Calculated properties

| compound | space group | case | method | remark | result |
|---|---|---|---|---|---|
| antimony trisulfide (Sb2S3) | Pnma, No. 62 | two-dimensional crystal, 1 layer | PBE+D3(BJ) | - | ionization potential 5.4 eV |
| Nb3CN2 | P-6m2, No. 187 | - | PBE | - | density of states within about 0.4 eV of the Fermi level 0.399 states/eV per atom |
| Ta2Nb2V2C5N | Pm, No. 6 | - | PBEsol | - | formation energy -0.2 eV per atom |
| thallium aluminum selenide (TlAlSe2) | I4/mcm, No. 140 | - | PET-OMAD-S (machine-learned potential) | - | formation energy -0.7 eV per atom |
| ZnSiPAs(11-20) | R3m, No. 160 | 9.7 Å film | PBE | - | calculated band gap 0.0 eV |
| titanium tantalum silicide (TiTaSi4) | Amm2, No. 38 | (010) surface plane, 3.5 Å film | r2SCAN+SOC | - | work function 4.7 eV |
| TiVMnFe | P4mm | (110) surface, 8.1 Å film | AM05 | doubtful | density of states within about 0.2 eV of the Fermi level 1.042 states/eV per atom |
| aluminum bismuth oxide (AlBiO3) | R-3, No. 148 | (11-20) surface plane, 5.0 Å film | PBE+D3(BJ) | - | ionization potential 5.9 eV |
| Cd3SSe2(100) | Imm2, No. 44 | 6.5 Å film | PBE | - | surface energy 0.3 J/m² |
| C16 Al2Cu(101) | - | 5.6 Å film | r²SCAN | - | density of states within about 0.2 eV of the Fermi level 0.283 states/eV per atom |
| bismuth telluride (Bi2Te3) | R-3m, No. 166 | two-dimensional crystal, 1 layer | PET-OMAD-S+D3(BJ) (machine-learned potential) | - | cleavage energy 0.7 J/m² |
| yttrium scandium aluminum oxide (Y2ScAlO6) | R3, No. 146 | neutral Sc on the Y site (site 2 of 2), 40-atom cell | r2SCAN+rVV10 | - | calculated widest gap near the Fermi level 4.952 eV; calculated gap between filled and empty levels 4.952 eV |
| ScBi2SbTe6 | Cm | neutral Bi interstitial, 30-atom cell | PBE+D3(BJ) | - | largest shift of a host atom 0.343 Å |
| trigonal lithium niobate(11-20) | - | 10.4 Å film | SevenNet-0+D3(BJ) (machine-learned potential) | - | surface energy 1.3 J/m² |
| C40 VSi2 | P6222 | (0001) surface, 4.2 Å film | PBEsol | - | surface energy 2.3 J/m² |
| NbW2GeSi5 | Cm, No. 8 | - | rev-vdW-DF2 | - | density of states within about 0.4 eV of the Fermi level 0.246 states/eV per atom |
| bcc Fe | Im-3m | (001) surface, 5.7 Å film | PBEsol | - | net magnetic moment 2.8 μB per atom |
| In3GaSe3S | Cm, No. 8 | - | PET-OMat-S+D3(BJ) (machine-learned potential) | - | formation energy -0.5 eV per atom |
| PbSnPCl | R3m, No. 160 | S on the P site, 1 in 7 | PBE | - | substitution energy -0.4 eV |
| In5P3Sb2 | I-4m2 | (100) surface, 6.5 Å film | r²SCAN | - | calculated band gap 0.3 eV |
| SnPt3S4Se4 | P2/m, No. 10 | neutral Pt on the Se site (next to 1 Pt and 2 Sn), 24-atom cell, from the pure elements | PBE | doubtful: it includes the strain energy of another functional's geometry | formation energy 1.3 eV |
| lead tin oxide (Pb3SnO4) | Pm, No. 6 | two-dimensional crystal, 2 layers | PBE+D3(BJ) | doubtful | ionization potential 4.9 eV |
| hafnium tantalum niobium nitride (HfTaNb4N6) | Amm2, No. 38 | neutral vacancy on the Nb sublattice (site 2 of 4), 24-atom cell, from the pure elements | PET-OMat-S (machine-learned potential) | - | formation energy 1.2 eV |
| sodium lanthanum oxide (NaLaO2) | R-3m, No. 166 | (11-20) surface plane, 7.3 Å film | MACE-MPA-0 (machine-learned potential) | - | surface energy 1.0 J/m² |